Crystal & Space group & Case & Method & Result & observed \\
\hline
alpha-Zr & P63/mmc & - & PET-MAD-S 1.6 (machine-learned potential) & single-crystal elastic constant C44 23.00 GPa; VRH Poisson's ratio 0.329; speed of sound (longitudinal, polycrystalline) 4.414 km/s; transverse sound velocity v$_t$ of the polycrystalline aggregate 2.228 km/s; elastic Debye temperature θ$_D$ 259.3 K & C44 32 GPa (hexagonal, single crystal, 293 K), Poisson's ratio 0.34 (polycrystal, crystal bar), longitudinal speed of sound 4.648 km/s, transverse speed of sound 2.3 km/s, Debye temperature 290 K (calorimetric, limit T to 0 K) \\
WMo$_7$N$_8$ & P$\bar{6}$m2 & - & DFT-PBEsol & single-crystal elastic constant C44 242.2 GPa & - \\
GaBAs2 & P-4m2 & on the lattice of AlBAs2 & PET-OMAD-S (machine-learned potential) & single-crystal elastic constant C44 66.17 GPa; VRH Poisson's ratio 0.238; speed of sound (longitudinal, polycrystalline) 5.493 km/s; transverse sound velocity v$_t$ of the polycrystalline aggregate 3.222 km/s; elastic Debye temperature θ$_D$ 405.5 K & - \\
K$_4$HgAs$_2$ & R$\bar{3}$m & - & PET-MAD-S 1.6 (machine-learned potential) & single-crystal elastic constant C44 3.74 GPa; VRH Poisson's ratio 0.317; speed of sound (longitudinal, polycrystalline) 2.813 km/s; transverse sound velocity v$_t$ of the polycrystalline aggregate 1.458 km/s; elastic Debye temperature θ$_D$ 144.3 K & - \\
InGa4P5 & R3m & - & GFN1-xTB (tight binding) & single-crystal elastic constant C44 32.81 GPa & - \\
Mn$_6$FePtN$_2$ & P4/mmm & - & PET-OMat-S (machine-learned potential) & single-crystal elastic constant C44 53.39 GPa; VRH Poisson's ratio 0.260; speed of sound (longitudinal, polycrystalline) 4.427 km/s; transverse sound velocity v$_t$ of the polycrystalline aggregate 2.522 km/s; elastic Debye temperature θ$_D$ 369.6 K & - \\
Ca$_2$ZrPbO$_6$ & P4/mmm & - & SevenNet-l3i5 (machine-learned potential) & single-crystal elastic constant C44 49.70 GPa & - \\
AuAg$_2$Cd & P3m1 & - & PET-OMat-S (machine-learned potential) & single-crystal elastic constant C44 25.85 GPa; VRH Poisson's ratio 0.385; speed of sound (longitudinal, polycrystalline) 3.141 km/s; transverse sound velocity v$_t$ of the polycrystalline aggregate 1.357 km/s; elastic Debye temperature θ$_D$ 172.0 K & - \\
Ga$_2$B$_2$PSb$_3$ & R3m & - & MACE-MPA-0 (machine-learned potential) & single-crystal elastic constant C44 29.86 GPa & - \\
GaSc$_2$InN$_4$ & P4/mmm & - & DFT-PBEsol & single-crystal elastic constant C44 137.6 GPa & - \\
Al$_2$NP & P3m1 & - & PET-OMat-S (machine-learned potential) & single-crystal elastic constant C44 53.86 GPa & - \\
Nb$_2$PtCu & P4/mmm & - & SevenNet-l3i5 (machine-learned potential) & single-crystal elastic constant C44 58.67 GPa; VRH Poisson's ratio 0.415 & - \\